Task: estimate the LC-ωPBE result for orthorhombic ordered FrZn0.5Cd0.5Sb0.75As0.25 in Imm2, #44.
Answer: energy of mixing ΔE_mix (reference states: Fr2ZnCdAs2 and Fr2ZnCdSb2, both in space group P-6m2) 30.04 meV per atom